{"compound": "exchange reaction Mo(CH3)3F3(g) + Al(CH3)3(g) → Mo(CH3)4F2(g) + Al(CH3)2F(g)", "method": "transition-state theory with Eckart tunneling on ωB97M-V//ωB97X-D3(BJ)", "remark": "not checked against measurements; in ωB97M-V at 300 °C it's limited by collisions, so only an upper bound; overstated, as the saddle lies below the reactants", "log₁₀ of the rate coefficient in cm³ molecule⁻¹ s⁻¹ at 100 °C in the high-pressure limit": -9.5, "log₁₀ of the rate coefficient in cm³ molecule⁻¹ s⁻¹ at 200 °C in the high-pressure limit": -9.5, "log₁₀ of the rate coefficient in cm³ molecule⁻¹ s⁻¹ at 300 °C in the high-pressure limit": -9.5, "log₁₀ of the rate coefficient in cm³ molecule⁻¹ s⁻¹ at 400 °C in the high-pressure limit": -9.8}
{"compound": "(01-12) surface of InF3", "system": "ligand transfer F* + SiCl4 → Cl* + SiFCl3, which hands Cl to a top In atom (originally bonded to 6 F; already with 1 Cl in place of as many F), 1.17 nm² surface cell", "method": "transition-state theory on HSE06-D3(BJ)//r2SCAN+rVV10", "remark": "r2SCAN+rVV10 missed its lab check on barriers; a lower path may exist", "log10 of the reaction rate per free site (s⁻¹) from the gas at 1 Torr and 150 °C": -2.0, "log10 of the reaction rate per free site (s⁻¹) from the gas at 1 Torr and 250 °C": -1.3, "log10 of the reaction rate per free site (s⁻¹) from the gas at 1 Torr and 350 °C": -0.9, "log10 of the unimolecular rate constant in s⁻¹ at 150 °C, adsorbed state to transition state": 3.8, "log10 of the unimolecular rate constant in s⁻¹ at 250 °C, adsorbed state to transition state": 5.4, "log10 of the unimolecular rate constant in s⁻¹ at 350 °C, adsorbed state to transition state": 6.5}
{"compound": "Ta4N5", "space_group": "I4/m, no. 87", "system": "Be_i migration", "method": "DFT-r2SCAN", "Bader charge on Be in the most stable configuration [e]": 1.74, "μ(Be) in the lowest-energy state [μ_B]": 0, "relaxation volume in the lowest-energy state [Å^3]": 2.1, "nearest beryllium-nitrogen separation in the lowest-energy state [angstrom]": 1.72}
{"compound": "CH3CCH2 adsorbed on Al-terminated Ni2Al3(10-11)", "method": "RPBE//rev-vdW-DF2", "remark": "the same calculation in rev-vdW-DF2 missed its lab check", "formation energy referenced to gas-phase CH4 and H2 [eV]": 3.10}
{"compound": "Mo3Al", "space_group": "Pm-3n", "system": "dissolved Ru, rich limits set by the pure elements or spontaneous vacancies, ignoring other compounds", "method": "DFT-r2SCAN", "remark": "this method missed its lab check; this route is in doubt", "equilibrium Ea for Mo-vacancy-assisted diffusion from the ground-state site, Mo-rich [eV]": 6.41, "activation energy for Mo-vacancy-mediated diffusion at equilibrium under Al-rich conditions, referenced to the most stable site [eV]": 6.07}
{"compound": "hexagonal La2O3", "space_group": "P-3m1, no. 164", "system": "Ni atom occupying a La lattice site, charge +1, spin 2, about Cs symmetry, nucleus: O with 1 Ni at 1.93 Å and 3 La at 2.35 Å, 1.93 Å from the atom with the most spin", "method": "DFT-HSE06", "remark": "a lower, rearranged state exists", "PAW-sphere p spin population of the atom [electrons]": 0.141}
{"compound": "hydroxylated α-Al2O3(0001), with 15.3 bridging OH per nm²", "system": "Al atom (in C4H10AlO4; bonded to O and C, and to 3 O of the surface) of the adsorbed product of the step O-AlMe(OiPr)* + O3 → O-AlMe(OCMe2-OOOH)* (earlier: AlMe2(OiPr) monomer binds at O-H and loses Me as CH4), coverage 0.73 per nm²", "method": "r2SCAN ΔSCF on r2SCAN+rVV10 geometries", "remark": "its lab check passed, but had no case like this; the product may have lower forms", "EB(Al 2p3/2) − EB(substrate Al 2p3/2) [eV]": 0.12, "initial-state contribution to the Al 2p3/2 core-level shift relative to the substrate peak [eV]": -0.11, "final-state contribution to the Al 2p3/2 core-level shift relative to the substrate peak [eV]": 0.23}
{"compound": "otherwise unpassivated InN(10-10) surface", "system": "reaction H* + H* → H2(g) (recombinative desorption) at two bonded surface atoms (In-H and N-H), 1.61 nm² surface cell", "method": "r2SCAN+rVV10", "q_Bader of the reacting In atom at the TS [e]": 1.53, "q_Bader of the reacting N atom at the TS [e]": -1.47}
{"compound": "Ga2O3 in the amorphous phase", "system": "O atom (bonded to 2 Ga; to 3 Ga without the defect; 3.00 Å from the defect) at an O vacancy holding two H (charge +2; as one H on metal and a hydroxyl; the missing O was bonded to 3 Ga; nearest metals Ga at 1.8 Å, Ga at 1.9 Å, Ga at 2.3 Å, Ga at 3.0 Å and Ga at 3.7 Å)", "method": "DFT-r2SCAN", "remark": "such values missed their lab check; a learned potential made the glass", "C_Q(¹⁷O) [MHz]": 4.54, "asymmetry parameter η of the electric field gradient tensor": 0.51}
{"compound": "initially bare rutile TiO2(110), after replacing 7.8 O per nm² by S", "system": "1.15 nm² cell", "method": "r2SCAN+rVV10", "remark": "sensitive to the slab's thickness", "ΔE_vac vs. the unmodified surface (referenced to the potential deep in the slab) [eV]": 0.61}
{"compound": "V on Ru's site in amorphous Ru46W28N26", "system": "mean over sites", "method": "PBEsol on r2SCAN geometries", "remark": "not checked against measurements; a learned potential made the glass; only 2 sites gave a value", "site-substitution energy against elemental bulk V and Ru [eV]": -1.33}
{"compound": "one Re adatom on unsupported monolayer 1H-MoS2 with both S sites of one vertical column occupied by O", "method": "RPBE on r2SCAN+rVV10 geometries", "remark": "not checked against measurements; a trap on the path costs more to leave", "through-sheet diffusion barrier from where the atom lands [eV]": 1.84}
{"compound": "bare NiSi(010), in the setting Pnma, whose b is the shortest axis", "system": "surface Ni atom (bonded to 5 Si, and to Sn of the adsorbate; level with the adsorbate-free surface's top heavy atom) beside intact adsorbed Sn(NMe2)4, coverage 0.44 per nm²", "method": "r2SCAN+rVV10", "remark": "the thin slab distorts; the surface is metastable, as it has a lower form; at best metastable, as a reacted form is lower", "minimum Ni–Si bond length [angstrom]": 2.28, "maximum bond distance r_max(Ni–Si) [angstrom]": 2.52, "r(Ni_surf–Sn_ads) [angstrom]": 2.90}
{"compound": "interstitial O near the interface of amorphous HfO2 on amorphous In2O3", "system": "6.9 Å into the amorphous In2O3 from interface 1, bonded to 2 O at charge +2, bonded to 4 In at charge -2", "method": "DFT-HSE06", "remark": "one site in one model; the glass itself may hold the carrier; its depth differs with its charge; this method missed its lab check; includes rebonding", "mass-weighted atomic displacement on charge capture or emission, ΔQ (0/-2) [amu^½ Å]": 26.1}
{"compound": "clean InAs(110)", "system": "reaction H2Se(g) → SeH* + H* (dissociative adsorption; SeH goes to the In atom and H to the As atom) at two bonded surface atoms (bare In and bare As), 1.57 nm² cell", "method": "transition-state theory on rev-vdW-DF2//r2SCAN+rVV10", "remark": "r2SCAN+rVV10 missed its lab check on barriers", "log10 of the reaction rate per free site in s⁻¹ from the gas at 1 Torr and 400 °C": 2.0, "log10 of the reaction rate per free site in s⁻¹ from the gas at 1 Torr and 550 °C": 2.1, "log10 of the reaction rate per free site in s⁻¹ from the gas at 1 Torr and 700 °C": 2.2, "log10 of the rate coefficient in s⁻¹ for crossing the barrier out of the adsorbed state at 400 °C": 7.5, "log10 of the rate coefficient in s⁻¹ for crossing the barrier out of the adsorbed state at 550 °C": 8.5, "log10 of the rate coefficient in s⁻¹ for crossing the barrier out of the adsorbed state at 700 °C": 9.2}
{"compound": "gaseous TaCl4(OSiH3)", "system": "name: tetrachloro(siloxo)tantalum", "method": "binary-encounter-Bethe (BEB) theory on G0W0 levels//ωB97X-D3(BJ)", "remark": "not checked against measurements", "maximum of the total ionization cross section σ_ion(E) for electron collisions [Å²]": 23.5, "incident electron energy at maximum ionization cross section [eV]": 70}
{"compound": "hfac (hexafluoroacetylacetonate) H-loss step Ir(hfac)(CO)2* → Ir(CF3C(O)CC(CF3)O)(CO)2* + H* on Ir(111) precovered with 15.5 Zn per nm²", "system": "1.61 nm² cell, hfac: hexafluoroacetylacetonate", "method": "harmonic transition-state theory on r2SCAN+rVV10//rev-vdW-DF2", "remark": "the same calculation in rev-vdW-DF2 missed its lab check on clean surfaces' barriers; may be too fast, as any rise to the separated fragments isn't counted", "log10(k1/s⁻¹), forward step, T = 200 °C": -8.1, "log10(k1/s⁻¹), forward step, T = 300 °C": -4.2, "log10(k1/s⁻¹), forward step, T = 400 °C": -1.4, "log10 of the reaction probability per gas-surface collision at 300 °C": -7.8}
{"compound": "TaN", "space_group": "P-62m, no. 189", "system": "Ag atom occupying a Ta lattice site, most stable of the symmetry-inequivalent sites", "method": "RPBE on r2SCAN geometries", "remark": "not checked against measurements; may not be converged with the cell's size", "dissolution energy of Ag with elemental bulk Ag and Ta as reference states [eV]": 4.32}
{"compound": "otherwise clean germanium (001)-(2×1) surface", "system": "reaction GaCH3* → Ga* + CH3* (decomposition of an adsorbed fragment; the group's CH3 moves to a surface Ge atom that is two bonds from its site) bridging the two atoms of one dimer (Ge and Ge), 2.56 nm² surface cell", "method": "transition-state theory on RPBE//r2SCAN+rVV10", "remark": "r2SCAN+rVV10 missed its lab check on barriers; the surface rearranged as it relaxed", "decadic logarithm of the kinetic constant in 1/s from the starting configuration of the reaction path at 300 °C": 4.8, "decadic logarithm of the kinetic constant in 1/s from the starting configuration of the reaction path at 400 °C": 6.0, "decadic logarithm of the kinetic constant in 1/s from the starting configuration of the reaction path at 500 °C": 6.8}
{"compound": "GeS2 glass", "system": "reaction S-S + NH3 → S-NH2 + H-S of one molecule with one S-S bond, one bond chosen as typical (2.02 Å), attacked S coordinated by 1 S and 1 Ge, leaving S by 1 S and 1 Ge, angle to the bond 105°", "method": "r2SCAN+rVV10", "remark": "barely checked against measurements; a learned potential made the glass; probably about 0.2 eV too low, to judge by coupled cluster on molecules; the highest of 2 saddles", "barrier height ΔE‡ relative to the infinitely separated molecule and glass [eV]": 2.31, "activation barrier ΔE‡ referenced to the molecule's most stable precursor state at the bond [eV]": 2.68}
{"compound": "Sc-doped polar orthorhombic HfO2 (Pca2₁) with Sc on 6.25% of cation sites and charge-compensating vacancies on 1.56% of O sites", "system": "film orientation (001), biaxial strain +3%, one Hf30Sc2O63 SQS, switching path: uniform, via Pbcm, oxygen through the cation planes", "method": "HSE06 on r2SCAN+rVV10 geometries", "remark": "not checked against measurements", "ΔEsw (switching barrier) [meV per formula unit]": 208.2}
{"compound": "the aqueous cleavage of the Ti-O bond of TiF3-OSi(OH)3 (a cluster model of a silicate of Ti) by HCl", "system": "3 further explicit waters, etchant at 1 mol/L, its parts already together, a path on which the metal first binds the new group", "method": "r2SCAN-D4/SMD//B3LYP-D4", "remark": "this method missed its lab check; the change with temperature is unreliable; rough, as its top isn't a saddle; the metal has fewer neighbors than in many solids, so may react far more easily than its film; the metal may hold too few waters; ωB97M-V's barriers on metals are below measured ones; forms with a further bridge, which can be much lower, were left out", "per-bond log10 TST rate (rate in s⁻¹) for 1 M preassociated etchant at T = 80 °C": 6.8}
{"compound": "polar orthorhombic (Pca21) HfO2 with Y on 6.25% of the cation sites and compensating vacancies on 1.56% of the O sites", "system": "(111) film at -2% biaxial strain, one quasi-random Hf30Y2O63 cell, uniform polarization reversal with oxygen crossing the cation planes, through Pbcm", "method": "DFT (LDA)", "remark": "the same calculation in r2SCAN+rVV10 missed its lab check; real films switch at far lower fields", "intrinsic coercive field from the maximum slope of the switching path, forward [MV/cm]": 17.7, "backward intrinsic coercive field (maximum-slope estimate from the switching path) [MV/cm]": 17.1}
{"compound": "clean Cu(100)", "system": "ordered monolayer of the phosphonic acid C12H24F3O3P (R-PO(OH)2 → RPO3H* + ½ H2, R = 12,12,12-trifluorododecyl), surface density 3.94 molecules per nm², 1 in each cell", "method": "rev-vdW-DF2", "remark": "this kind of calculation missed its lab check; such changes were mostly too negative", "ΔΦ [eV]": -0.03}
{"compound": "clean Pt(111)", "system": "ordered monolayer of the phosphonic acid C12H27O3P (R-PO(OH)2 → RPO3H* + ½ H2, R = dodecyl), surface density 5 molecules per nm², 1 in each cell", "method": "rev-vdW-DF2", "remark": "this kind of calculation missed its lab check; such changes were mostly too negative; includes a rearrangement of the surface", "ΔΦ [eV]": -2.36}
{"compound": "Ga-Zn-O in the amorphous phase (Ga:Zn at. ratio 1:5)", "system": "O atom (bonded to 1 Ga and 3 Zn; 3.30 Å from the defect) at an O vacancy (charge 0; the missing O was bonded to 4 Zn; nearest metals Zn at 1.6 Å, Zn at 1.7 Å, Zn at 1.7 Å, Zn at 2.0 Å and Zn at 3.1 Å)", "method": "HSE06 on r2SCAN geometries", "remark": "such values missed their lab check; a learned potential made the glass", "C_Q(¹⁷O) [MHz]": 4.03}
{"compound": "Cu2Al3", "space_group": "P-3m1, no. 164", "system": "freestanding (10-10) thin film (t = 0.43 nm), 4 atomic planes, top and bottom surfaces terminated by aluminum", "method": "PBEsol on rescaled r2SCAN geometries", "remark": "this method missed its lab check on elements' work functions", "Φ [eV]": 4.31}
{"compound": "gaseous Ni(C14H20Si2) (C14H20Si2 has SMILES C[Si](C)(c1ccc[cH-]1)[Si](C)(C)[c-]1cccc1)", "system": "from the solid, SG P21/c, 8 formula units in the primitive cell", "method": "r2SCAN on an unrelaxed geometry taken from a crystal", "relative energy of the S = 0 state with respect to the S = 1 state [kJ/mol]": 92}
{"compound": "exchange reaction WBr5(g) + AlI3(g) → WBr4I(g) + AlBrI2(g)", "method": "collision-limit rate theory on CCSD(T)//ωB97X-D3(BJ)", "remark": "not checked against measurements; no saddle was found, and the real rate may be far lower; strong spin-orbit coupling is left out", "log10 of an upper bound on the high-pressure-limit rate coefficient in cm³ molecule⁻¹ s⁻¹ at 100 °C": -9.8, "log10 of an upper bound on the high-pressure-limit rate coefficient in cm³ molecule⁻¹ s⁻¹ at 200 °C": -9.8, "log10 of an upper bound on the high-pressure-limit rate coefficient in cm³ molecule⁻¹ s⁻¹ at 300 °C": -9.8, "log10 of an upper bound on the high-pressure-limit rate coefficient in cm³ molecule⁻¹ s⁻¹ at 400 °C": -9.7}
{"compound": "the reaction CH3NC* → CH3N* + C* on Sc/Si-terminated ScSi(010) (axes c < a < b)", "method": "r2SCAN+rVV10//rev-vdW-DF2", "remark": "the same calculation in rev-vdW-DF2 missed its lab check", "forward barrier Ea,fwd, referenced to the adsorbed reactant [eV]": 1.25}
{"compound": "single Cu adatom on bare C54-TiSi2(001)", "method": "rev-vdW-DF2", "remark": "the same calculation in r2SCAN+rVV10 missed its lab check on metal adatoms; the adatom is only metastable, as it can enter the surface; the adatom is metastable, as it's lower once it enters or rearranges the surface; the thin slab distorts; the surface is metastable, as it has a lower form", "energy of adsorption from the free atom (negative for stable adsorption) [eV]": -3.566}
{"compound": "Fe_2 cluster supported on a MoTe2 monolayer", "system": "lowest-energy geometry found, no chemical reaction with the support", "method": "HSE06+D3(BJ)//r2SCAN+rVV10", "remark": "the same calculation in r2SCAN+rVV10 missed its lab check; an atom lies within the surface; includes the cost of raising sunken adatoms to the surface; rests on an intact structure that is metastable against reacting with the surface", "energy gain per atom on clustering of isolated adatoms (positive if clustering is favourable) [eV]": -0.92, "E_(N−1) + E1 − EN (adsorbed clusters and isolated adatom) [eV]": -1.84}